{"formula": "4-layer WS2 slab with stacking order AbA BcB CaC AbA", "case": "sites labeled bottom to top, uppercase for anions and lowercase for cations", "xc": "HSE06 on r2SCAN+rVV10 geometries", "remark": "not checked against measurements", "calculated band gap [eV]": 1.67}
{"formula": "ordered Hf0.5Zr0.5O2", "sg": "Pc, No. 7", "case": "substitutional F impurity at the O site complexed with an O vacancy defect, polar orthorhombic phase, Hf and Zr in alternate (001) planes, charge 0, spin 1/2, on the O site with 2 Hf and 1 Zr at a mean 2.11 Å and the O site with 2 Hf and 2 Zr at a mean 2.19 Å, about C1 symmetry, nucleus: Zr with 6 O at 2.07 to 2.25 Å, with the most spin", "xc": "PBEsol on HSE06 geometries", "remark": "not checked against measurements", "quadrupole coupling eQVzz/h of ⁹¹Zr [MHz]": -22.4}
{"formula": "HNMe2 adsorbed on amorphous Al2O3 with 7.2 F per nm²", "case": "molecularly adsorbed at 0.90 per nm²", "xc": "r2SCAN+rVV10", "remark": "one small patch, and a learned potential made the glass; the surface is metastable, as it has a lower form", "shortest bond from adsorbate N to surface Al [Å]": 2.01, "largest change in C-N bond length on adsorption [Å]": 0.037, "largest change in C-H bond length on adsorption [Å]": -0.011}
{"formula": "gaseous GaH3(NH3)", "case": "name: amminetrihydridogallium", "xc": "PBE0-D3(BJ)//ωB97X-D3(BJ)", "remark": "not checked against measurements; the ion is at best metastable", "anion vertical detachment energy (the anion is in loosely held pieces) [eV]": 1.17}
{"formula": "inward diffusion of C at the Ru/Si-terminated CsCl-type RuSi(110) surface", "case": "1.4 × 10¹⁴ C atoms/cm², from the preferred adsorption site to the preferred site up to 2.15 Å below the surface", "xc": "BEEF-vdW on rescaled rev-vdW-DF2 geometries", "remark": "not checked against measurements", "overall barrier (without zero-point energy) [eV]": 1.12}
{"formula": "α-cristobalite SiO2(101) slab with single (Q3) silanols at a coverage of 4.9 nm⁻²", "case": "surface O atom (bonded to Si, and to In of the adsorbate; 0.5 Å below the adsorbate-free surface's top heavy atom) beside the adsorbed product of the step In-O-H* + Hf(NMe2)4 → In-O-Hf(NMe2)3* + HNMe2 (earlier: InMe3 binds at O-H and loses Me as CH4, then H2O replaces the grafted group's Me with OH, releasing CH4 (twice)), at a coverage of 0.61/nm²", "xc": "r2SCAN ΔSCF on r2SCAN+rVV10 geometries", "remark": "its lab check passed, but had no case like this; the product may have lower forms", "core-level O 1s binding energy (from the vacuum level of the adsorbate-free surface, calibrated to one measured line) [eV]": 536.33, "core-level O 1s binding-energy shift (relative to the substrate's own line) [eV]": -1.64, "initial-state part of the O 1s shift (relative to the substrate's own line) [eV]": -0.96, "final-state (screening) part of the O 1s shift (relative to the substrate's own line) [eV]": -0.68}
{"formula": "ZrO2", "sg": "Pca21", "case": "H on O's site, on the 4a site with 3 Zr + 1 O neighbours at a mean 2.23 Å", "xc": "r2SCAN with HSE06 band edges + a polaron self-interaction correction", "remark": "the carriers may be the host's own; a charge may not be stable; the host's gap may be too narrow; the carriers probably lie mostly on the host's atoms; this method missed its lab check", "transition level above valence band (+1/0) [eV]": 4.74, "transition level below conduction band (+1/0) [eV]": 0.76, "transition level above valence band (0/-1) [eV]": 4.81, "transition level below conduction band (0/-1) [eV]": 0.69}
{"formula": "Si", "sg": "Fd-3m", "case": "ordered alloy with C on 1 of 8 Si sites, neutral Si7C cell of symmetry P-43m, in shear on (111) along [11-2], other stresses relaxed", "xc": "HSE06 on r2SCAN geometries", "remark": "on a coarse k-mesh that may miss the band edges", "band gap (from the highest filled to the lowest empty level, so zero if the guest adds carriers, at r2SCAN's highest stress) [eV]": 0.00}
{"formula": "underdense amorphous InGaZnO4 of density 4.75 g/cm³", "case": "H atom (of a hydroxyl; nearest O at 0.971 and 2.58 Å; its O has Zn at 2.08 Å (which has 4 O), Zn at 2.13 Å (4 O), In at 2.17 Å (5 O)) at interstitial H (charge -1; as a hydroxyl; nearest metals Zn at 2.5 Å, In at 2.6 Å, Zn at 2.6 Å, In at 3.0 Å and Zn at 3.0 Å)", "xc": "HSE06 on r2SCAN geometries", "remark": "such values missed their lab check, which had only other elements; a learned potential made the glass; it may ionize in a larger cell; metals trap two of the electrons, and in HSE06 such forms are almost never as stable as charge +1", "quadrupole coupling C_Q of ²H [MHz]": 0.286, "field-gradient asymmetry η": 0.04}
{"formula": "transition state of the gas-phase reaction Hf(CH3O)3Cp + cyclo[CH2SiH2CH2SiH2] → Hf(CH2SiH2CH2SiH2OCH3)(CH3O)2Cp", "case": "singlet path; second reactant: a molecular model of a carbosilane ring of two Si; surface modeled: a low-k organosilicate", "xc": "ωB97X-D3(BJ)", "Si-O distance (forming bond) [Å]": 1.82, "Si-O Mayer bond order (forming bond)": 0.65}
{"formula": "the gas-phase reaction Ga(OtBu)3 + HF → GaF(OtBu)2 + tBuOH", "xc": "CCSD(T)//PBE0-D3(BJ)", "remark": "not checked against measurements", "reaction enthalpy at 298 K [kJ/mol]": -12.2}
{"formula": "the reaction Rh(CH2CHCH)(CO)2* → Rh(CO)2* + CH2CHCH* on Rh(211)", "xc": "rev-vdW-DF2", "Rh-C distance in the transition state (breaking bond) [Å]": 2.55, "magnitude of the transition state's imaginary frequency (rigid slab) [cm-1]": 90, "net Bader charge on the adsorbate in the transition state [e]": -0.54, "zero-point correction to the forward barrier [eV]": -0.05}